Within r²SCAN on HSE06 geometries, a H–Be defect pair (Hᵢ–Be_Si) in 4H-CSi (4H polytype, charge 0, spin 1/2, on the quasi-cubic site of Si, about C1 symmetry) is found to have a net spin on all the Be atoms of 0.04 electrons, a net spin on all the C atoms of 0.93 electrons, a net spin on all the H atoms of 0.00 electrons and a net spin on all the Si atoms of 0.03 electrons.